Calculated properties

| formula | space group | system | functional | remark | result |
|---|---|---|---|---|---|
| FeNbO2Se2 | Cmmm | - | revPBE | not the ground state | density of states within about 0.2 eV of the Fermi level 0.637 states/eV per atom; spin polarisation near the Fermi level -26.09 %; largest spin moment on one atom 2.994 μB |
| Zn4VN4 (zinc vanadium nitride) | P-43m | under 10 GPa pressure | TPSS | - | density of states within about 0.2 eV of the Fermi level 0.284 states/eV per atom; spin polarisation near the Fermi level 83.70 %; largest spin moment on one atom 0.906 μB |
| MoPBr | P-6m2 | lattice fixed to that of MoAsBr | DFT-LDA | - | density of states within about 0.2 eV of the Fermi level 0.989 states/eV per atom |
| BaReO3 (barium rhenium oxide) | Pm-3m | +1.5% isotropic strain within the (111) plane | GGA-PBE | - | density of states within about 0.2 eV of the Fermi level 0.625 states/eV per atom; energy relative to the unstrained cell 5.452 meV/atom; mean in-plane stress, positive in tension 4.401 GPa |
| SrAg4PSb | R3m | - | GGA-PBE | - | density of states within about 0.2 eV of the Fermi level 0.155 states/eV per atom |
| Nb2S5 (niobium sulfide) | I4/mmm | - | GGA-PBE | - | density of states within about 0.2 eV of the Fermi level 0.453 states/eV per atom |
| Co3Pd5Ni2 | P3m1 | at 5 GPa | GGA-PBE | - | density of states within about 0.2 eV of the Fermi level 1.319 states/eV per atom; spin polarisation near the Fermi level -67.28 %; largest spin moment on one atom 1.994 μB |
| GaAlNSb | P3m1 | - | GGA-PBE | doubtful | density of states within about 0.2 eV of the Fermi level 0.296 states/eV per atom; mean Fermi velocity 7.754 10⁵ m/s |
| PbSiSb2 | R3m | - | DFT-LDA | - | density of states within about 0.2 eV of the Fermi level 0.211 states/eV per atom; mean Fermi velocity 5.028 10⁵ m/s |
| SnSi3CGe3 | Pm | +3% biaxial strain in the (001) plane | GFN1-xTB (tight binding) | - | density of states within about 0.2 eV of the Fermi level 0.194 states/eV per atom; energy relative to the unstrained cell 10.44 meV/atom; mean in-plane stress, positive in tension 2.939 GPa |
| intermetallic TaAl | P4/mmm | - | GGA-PBEsol | - | density of states within about 0.2 eV of the Fermi level 0.371 states/eV per atom; mean Fermi velocity 5.682 10⁵ m/s; elastic constant C11 364.8 GPa; elastic constant C12 37.43 GPa; elastic constant C13 116.4 GPa; elastic constant C33 234.9 GPa |
| HfTiMoN3 (hafnium titanium molybdenum nitride) | P3m1 | -3% isotropic strain within the (11-20) plane | GGA-PBEsol | - | density of states within about 0.2 eV of the Fermi level 0.487 states/eV per atom; mean in-plane stress, positive in tension -15.46 GPa |
| AlB2-type TiB2 | P6/mmm | - | vdW-DF-cx | - | density of states within about 0.2 eV of the Fermi level 0.128 states/eV per atom |
| intermetallic CdBi2 | P6/mmm | - | revTPSS | - | density of states within about 0.2 eV of the Fermi level 0.601 states/eV per atom; mean Fermi velocity 8.904 10⁵ m/s |
| intermetallic V3Mn3Sn2 | P-6m2 | +0.8% isotropic strain within the (0001) plane | GGA-PBEsol | - | density of states within about 0.2 eV of the Fermi level 0.886 states/eV per atom; spin polarisation near the Fermi level 19.40 %; largest spin moment on one atom 1.381 μB; energy relative to the unstrained cell 0.984 meV/atom; mean in-plane stress, positive in tension 1.280 GPa |
| V2WNb2C5 (vanadium tungsten niobium carbide) | R-3m | -2% isotropic strain within the (0001) plane | GGA-PBEsol | - | density of states within about 0.2 eV of the Fermi level 0.473 states/eV per atom; energy relative to the unstrained cell 14.08 meV/atom; mean in-plane stress, positive in tension -11.61 GPa |